Calculated properties

cubic CuV₂S₄ (space group Fd-3m, No. 227) | r2SCAN | interband imaginary permittivity ε″ at 0.5 eV 15 | interband imaginary permittivity ε″ at 0.75 eV 11 | interband imaginary permittivity ε″ at 1 eV 9.5 | interband imaginary permittivity ε″ at 1.25 eV 12 | interband imaginary permittivity ε″ at 1.5 eV 5.5 | interband imaginary permittivity ε″ at 2 eV 6.5